Calculated properties

Within PBEsol, InGeTe2 in R-3m (+0.5% uniaxial strain along [1-100]) is found to have a volume of 27.4 Å³/atom.